First-principles data

When the transition state of the first step in aqueous-phase Si-O cleavage of the SiO2 model compound Si(OH)2F-OSi(OH)3 by H2O (6 further explicit waters, in pure water, associative path; at this point: Si-O forms) is calculated with B3LYP-D4/C-PCM, the silicon–oxygen separation along the bond to the leaving group is 1.615 Å, the imag. freq. (abs. value) is 167 cm^-1, the length of the forming Si–O bond is 2.274 Å and the ∠(forming bond, bond to LG) is 85 °.
We ran B3LYP-D4/C-PCM on the first intermediate in the aqueous cleavage of the Si-O bond of SiF3-OTi(OH)3 (a cluster model of a silicate of Ti) by HF with H3O⁺ (3 further explicit waters, etchant at 1 mol/L, its parts already together, associative path; at this point: adduct) and found that its silicon–oxygen separation along the bond to the leaving group is 1.661 Å.
We ran B3LYP-D4/C-PCM on the second intermediate of Si–O bond scission in SiF3–OSiH3 (SiO2 cluster model) by aqueous F⁻ (1 further explicit water, etchant at 1 mol/L, associative path; at this point: adduct) and found that its silicon–oxygen separation along the bond to the leaving group is 1.696 Å.
When INT2 for cleavage of the Si-O bond of the SiO2 model cluster Si(OSiH3)2(OH)-OH by H3PO4 plus H3O⁺ in aqueous solution (3 further explicit waters, etchant at 1 mol/L, its parts already together, associative path; at this point: adduct) is calculated with B3LYP-D4/C-PCM, the silicon–oxygen separation along the bond to the leaving group is 2.036 Å.
When the aqueous-phase TS2 for Si-O bond dissociation of the organosilicate low-k dielectric cluster Si(CH3)(OH)2-OSiH3 by OH⁻ (no further explicit waters, etchant at 1 mol/L, associative path; at this point: Si-O breaks) is calculated with B3LYP-D4/C-PCM, the silicon–oxygen separation along the bond to the leaving group is 2.263 Å and the imag. freq. (abs. value) is 183 cm^-1.
When the second transition state in the aqueous cleavage of the Si-O bond of Si(OH)3-OH by OH⁻ (2 further explicit waters, etchant at 1 mol/L, associative path; at this point: Si-O breaks) is calculated with B3LYP-D4/C-PCM, the silicon–oxygen separation along the bond to the leaving group is 2.354 Å and the imag. freq. (abs. value) is 201 cm^-1.
We ran B3LYP-D4/C-PCM on the second intermediate in the aqueous cleavage of the Si-O bond of Si(OH)3-OHf(OH)3 (a cluster model of a silicate of Hf) by H3PO4 (3 further explicit waters, etchant at 1 mol/L, associative path; at this point: adduct) and found that its silicon–oxygen separation along the bond to the leaving group is 1.696 Å.
When the first transition state in the aqueous cleavage of the Si-O bond of Si(OH)2F-OSi(OH)3 (a cluster model of SiO2) by HF (1 further explicit water, etchant at 1 mol/L, associative path; at this point: Si-F forms and H transfer) is calculated with B3LYP-D4/C-PCM, the silicon–oxygen separation along the bond to the leaving group is 1.637 Å, the imag. freq. (abs. value) is 194 cm^-1, the length of the forming Si–F bond is 2.121 Å and the ∠(forming bond, bond to LG) is 85 °.
When the gas-phase reaction Si(OCH3)3(OH) + H2O → Si(OCH3)2(OH)2 + CH3OH is calculated with ωB97X-D3(BJ), the first reactant's reacting Si–O bond length is 1.63 Å, the MBO(Si–O) for the reacting bond in the first reactant is 1.21, the Hirshfeld atomic charge on silicon in reactant 1 is 0.55 e, the R_H–O (reacting bond in reactant 2) is 0.96 Å and the BO_Mayer(H–O) of the reacting bond in reactant 2 is 1.00.
When the intermediate in the aqueous cleavage of the Si-O bond of Si(CH2CH2CF3)(OH)2-OSiH3 (a cluster model of a low-k film or a silane's monolayer) by water (3 further explicit waters, in pure water, associative path; at this point: adduct) is calculated with B3LYP-D4/C-PCM, the silicon–oxygen separation along the bond to the leaving group is 1.766 Å.
When the transition state of the gas-phase ligand exchange Rh(acac)(cod) + SiCl4 → Rh(cod)Cl + SiCl3OC(CH3)(CHC(CH3)(O)) (singlet path, step 1 of 2; acac: acetylacetonate, cod: 1,5-cyclooctadiene) is calculated with ωB97X-D3(BJ), the Si-O bond distance (bond that forms during the reaction) is 2.25 Å and the Si–O Mayer BO (bond made in the reaction) is 0.28.
When the second intermediate in the aqueous cleavage of the Si-O bond of SiF3-OSiH3 (a cluster model of SiO2) by NH2OH (by its O) (3 further explicit waters, etchant at 1 mol/L, associative path; at this point: adduct) is calculated with B3LYP-D4/C-PCM, the silicon–oxygen separation along the bond to the leaving group is 1.660 Å.